Crystal  Case  Method  Remark  Result
InGaZnO4 (amorphous, quench rate = 270 K/ps)  O atom (bonded to 1 In, 1 Ga and 1 Zn; 3.74 Å from the defect) at an O vacancy (charge +2; the missing O was bonded to 2 In and 1 Zn; nearest metals Zn at 2.0 Å, In at 2.0 Å, In at 2.6 Å, Ga at 3.1 Å and Ga at 3.2 Å)  DFT (r2SCAN)  not checked against measurements; a learned potential made the glass; without the cell's charged background, about 0.2 eV higher per unit of positive charge; with the core hole its sign may differ  initial-state O 1s binding-energy shift (relative to its element's mean in the defect-free film) -0.17 eV; initial-state O 1s binding-energy shift (relative to the same atom without the defect) 0.08 eV
the reaction CH2C* + O* → CHC* + OH* on Ru(0001)  -  r2SCAN+rVV10//rev-vdW-DF2  not checked against measurements  reaction energy (each species adsorbed separately) 0.63 eV
the reaction Al(Me-amd)(CH3)* → Al(CH3)* + Me-amd* on Al-terminated RuAl(100)  Me-amd: N,N'-dimethylacetamidinate  r2SCAN+rVV10//rev-vdW-DF2  the same calculation in rev-vdW-DF2 missed its lab check  activation barrier from the adsorbed reactant 0.72 eV
hydroxylated α-Al2O3(0001), with 15.3 bridging OH per nm²  band of the rock of CH3 bonded to Si (mixed with the bend of OH bonded to two Al; the higher in wavenumber of 2 such; 4 modes per cell) at the reacting site after the step O-H* + SiMe2(NMe2)2 → O-SiMe2(NMe2)* + HNMe2, 1.4 nm² cell  rev-vdW-DF2  not checked against measurements; the product may have lower forms  infrared intensity (per cell, field normal to the surface) 12 km/mol